Task: estimate the DFT-r2SCAN result for ThPSe (P4/nmm).
Answer: closest P–P contact distance 2.90 Å, nearest-neighbour Th–P distance 2.93 Å and nearest-neighbour Th–Se distance 3.06 Å